According to r²SCAN, CaZn2PBr3 (No. 6) (remark: doubtful) has a hole effective mass (harmonic mean over directions) of 2.382 mₑ.
According to r²SCAN, ZnGa2GeN4 (I-42m) (+1.5% biaxial strain in the (001) plane) has a total energy per atom referenced to zero strain of 3.873 meV/atom and an average in-plane normal stress (+ tensile, − compressive) of 3.607 GPa.
At the LDA level, ordered Cs1.5Rb0.5Te (No. 115) shows a lowest Γ-point phonon frequency excluding acoustic modes (imaginary reported as negative) of 37.26 cm^-1, a mean electronic dielectric constant ε∞ of 3.783, a directionally averaged long-wavelength refractive index of 1.945 and a double refraction (ne − no) of 0.001.
At the GGA-PBEsol level, ordered Mg0.4Hg0.6Se0.6Te0.4 (No. 160) (-1.5% biaxial strain in the (0001) plane) (remark: without LO-TO splitting) shows a highest-frequency Γ mode without LO–TO splitting of 307 cm^-1.
At the bond-order (force field) level, Zn5CdTe6 (No. 157) shows a transverse wave speed cT in a polycrystalline solid of 1.911 km s⁻¹ and an elastic-constant Debye temperature TD of 208.9 K.
At the r²SCAN level, Ru3ZnSi2 (No. 123) shows a density of electronic states g(E) within roughly 0.2 eV on either side of the Fermi level of 0.592 states/eV per atom, a polarization-averaged intraband plasma energy of 6.297 eV, an unscreened plasma energy in the basal plane of 7.002 eV, an unscreened plasma frequency along c of 4.573 eV, a direction-averaged ρλ of 8.216 10⁻¹⁶ Ω m² and a basal-plane resistivity scaling figure of merit (ρ0λ) of 6.741 10⁻¹⁶ Ω m².
According to MACE-MPA-0+D3(BJ) (machine-learned potential), Zn5OSe4 (No. 119) has an incompressibility of 71 GPa.
At the r2SCAN-L level, Ga3P2As (No. 12) (remark: doubtful: it includes the strain energy of another functional's geometry) shows a heat of formation of -0.32 eV/atom.
At the HLE17 level, Al2Se2Te (No. 109) (remark: doubtful) shows a CBM effective mass of 0.55 mₑ.
According to PET-OMat-S (machine-learned potential), IrRhCu2 (No. 99) has a lowest Γ-point phonon frequency excluding acoustic modes (imaginary reported as negative) of 112.1 cm^-1.
According to r²SCAN, C11b Cr2Al (No. 139) has a volume per atom of 12.4 Å³/atom.
At the r2SCAN-L level, ordered Mg0.25Cd0.5Hg0.25Se (No. 156) shows a CBM effective mass of 0.08 mₑ.
According to GGA-PBEsol, ordered Mg0.25Zn0.75O (No. 215) (at 4 GPa) has a volume per atom of 11.5 Å³/atom.
According to r²SCAN, Ba2CaB2SeS5 (No. 8) has a volume per atom of 24.7 Å³/atom.
At the r²SCAN level, RbCdP (No. 129) (remark: doubtful) shows a CBM effective mass of 0.19 mₑ.
At the MACE-MPA-0 (machine-learned potential) level, Rb2VCl3F (No. 71) (remark: not the ground state; without LO-TO splitting) shows a highest-frequency Γ mode without LO–TO splitting of 326 cm^-1.